{"formula": "Cu2O(100) with 5.6 bridging OH per nm² (a model of copper's native oxide)", "case": "MoO2Br2 adsorbed, 1.43 nm² cell, gas at 10 Pa", "xc": "transition-state theory on rev-vdW-DF2//r²SCAN+rVV10", "remark": "not checked against measurements; an electron probably moves on adsorption; its electronic state is in doubt", "log10(θ) at adsorption-desorption equilibrium for the intact molecule, 250 °C, reactions ignored": -5.9}
{"formula": "AlF3 (amorphous)", "case": "reaction Al* + F* + CH4(g) → Al(CH3)* + HF(g) at a top Al atom (originally bonded to 5 F), cell area 1.39 nm²", "xc": "RPBE//r²SCAN+rVV10", "remark": "not checked against measurements; one site of one small amorphous model", "ΔE of ligand uptake [eV]": 1.81}
{"formula": "intermediate in the aqueous cleavage of the Ge-O bond of Ge(GeH3)3-OH (a cluster model of germanium) by HF with H3O⁺", "case": "3 further explicit waters, etchant at 1 mol/L, its parts already together, associative path; at this point: adduct", "xc": "B3LYP-D4/C-PCM", "length of the Ge–O bond to the leaving group [Å]": 2.488, "Ge–F bond distance (new bond) [Å]": 1.956, "angle of the new bond relative to the bond to the leaving group [°]": 178}
{"formula": "reaction CHF2CHF2(g) → CHF2CHF(g) + F(g)", "case": "parent molecule: 1,1,2,2-tetrafluoroethane", "xc": "r²SCAN-D4//ωB97X-D3(BJ)", "remark": "not checked against measurements", "bond strength (BDE, 0 K) [eV]": 4.92}
{"formula": "Sn-doped antipolar orthorhombic Pbca HfO2 with 12.5% of the cation sites occupied by Sn", "case": "fully relaxed Hf28Sn4O64 supercell, one special quasi-random structure", "xc": "DFT-r2SCAN", "remark": "not checked against measurements", "energy relative to the polar o-phase (Pca2_1) [meV per formula unit]": -11.2}
{"formula": "the transition state of the gas-phase oxidative addition Rh(EtCp) + SiH4 → RhH(EtCp)(SiH3)", "case": "triplet path, step 2 of 2", "xc": "ωB97X-D3(BJ)", "distance between the Si and H atoms whose bond is broken in the reaction [Å]": 2.55, "Mayer bond order of the Si–H bond broken in the reaction": 0.11, "Rh-Si bond distance (bond that forms during the reaction) [Å]": 2.31, "MBO of the Rh–Si bond that forms in the reaction": 0.98, "Rh-H bond distance (bond that forms during the reaction) [Å]": 1.61, "MBO of the Rh–H bond that forms in the reaction": 0.84}
{"formula": "polar orthorhombic (Pca21) ZrO2 with Mg on 3.12% of the cation sites and compensating vacancies on 1.56% of the O sites", "case": "(001) film at 0% biaxial strain, one quasi-random Zr31MgO63 cell, single domain, axis 1 the long one and 3 along the polarization as counted from fluorite", "xc": "DFT (LDA)", "remark": "not checked against measurements", "elastic stiffness C11 [GPa]": 381, "elastic stiffness C22 [GPa]": 382, "elastic stiffness C33 [GPa]": 374, "elastic stiffness C23 [GPa]": 132, "elastic stiffness C13 [GPa]": 126, "elastic stiffness C12 [GPa]": 158}
{"formula": "orthorhombic niobium nickel germanide (NbNiGe)", "sg": "Pnma", "case": "structure optimized with r2SCAN, axes chosen so that c > a > b", "xc": "r²SCAN + SOC + Boltzmann transport with a constant mean free path", "remark": "the same calculation in r2SCAN missed its lab check; so anisotropic that a polycrystal's value can lie far from the mean", "ordinary Hall coefficient R_0 at 295 K in a weak field parallel to a (negative for electron-like carriers) [×10⁻¹⁰ m³/C]": 0.065, "low-field ordinary Hall constant at 295 K for a field applied along the b direction (positive if hole-like) [×10⁻¹⁰ m³/C]": 1.47, "normal Hall coefficient at 295 K in a weak magnetic field parallel to c (negative for n-type conduction) [×10⁻¹⁰ m³/C]": -2.22, "directionally averaged low-field Hall coefficient R_0 at T = 295 K [×10⁻¹⁰ m³/C]": -0.228}
{"formula": "Td-tantalum iridium telluride", "case": "r2SCAN-optimized geometry with lattice parameters a < b < c", "xc": "LAK", "remark": "without dispersion, so weakly bound layers or chains may lie too far apart; its Fermi surface is small, so slight doping could change this greatly", "average carrier speed at the Fermi level [×10⁵ m/s]": 2.97}
{"formula": "amorphous oxide of Ga and Zn in the atomic ratio 2:1", "case": "Ga atom (bonded to 4 O at 1.83 to 1.90 Å) (the 2nd highest in coupling of 3 such), defect-free quenched configuration #1", "xc": "HSE06 on r²SCAN geometries", "remark": "such values missed their lab check; a learned potential made the glass; the sign means little, as η is near 1", "C_Q(⁷¹Ga) [MHz]": -11.3}
{"formula": "P21/c Hf0.5Zr0.5O2 with 6.25% of the cations replaced by Mn, charge-balanced by O vacancies at 3.12% site concentration", "case": "fully relaxed Hf15Zr15Mn2O62 supercell, one special quasi-random structure", "xc": "r²SCAN+rVV10", "remark": "not checked against measurements", "Hill-averaged bulk modulus [GPa]": 186, "isotropic aggregate shear modulus, (G_V + G_R)/2 [GPa]": 91}
{"formula": "aminated monoclinic HfO2(001), with 3.8 bridging NH2 and 3.8 bridging OH per nm²", "case": "band of the bend of OH bonded to two Hf (the lower in wavenumber of 2 such; 4 modes per cell), simulation cell of 1.1 nm²", "xc": "DFT-PBEsol", "remark": "not checked against measurements", "IR intensity per cell from the dynamic dipole normal to the surface [km/mol]": 52}